Calculated properties

Compound & Symmetry & Functional & Remark & Result \\
\hline
Al2Ta3Ti3 & #155 & EAM (force field) & - & lowest optical phonon at the zone centre (negative if imaginary) 62.01 cm⁻¹ \\
GaIn2N3 & #164 & DFT (PBEsol) & without LO-TO splitting & top optical phonon 558 cm⁻¹ \\